We ran r2SCAN on the (11̄0) Magnéli phase O₁₅V₈ surface and found that its surface energy is 0.9 J/m².
We ran r2SCAN on the (111) cubic AlCo₂Sc surface (Fm3̄m) and found that its surface energy is 2.1 J/m².
We ran r2SCAN on the (111) cubic CaFe₃O₁₂Ti₄ surface (Im3̄) (remark: may be polar) and found that its surface energy is 1.3 J/m².
When the (010) orthorhombic Be₃Te₅Zn₂ surface (Cmc2₁) is calculated with r2SCAN (remark: perhaps lowered by a distortion), the surface energy is 0.3 J/m².
We ran r2SCAN+rVV10 on the (001) orthorhombic FeGdSc₃₀Se₃₂Te₁₆ surface (Fmm2) (remark: may be polar) and found that its surface energy is 0.8 J/m².
We ran r2SCAN on the (100) orthorhombic BeGa₂O₄ surface (Pnma) and found that its surface energy is 1.6 J/m².
We ran r2SCAN+rVV10 on the (1̄42) triclinic Al₂Hg₃Li₂Mg₂S₉ surface (P1) and found that its surface energy is 0.6 J/m².
We ran r2SCAN+rVV10 on the (001) orthorhombic OSiYb₃ surface (Pnma) and found that its surface energy is 1.1 J/m².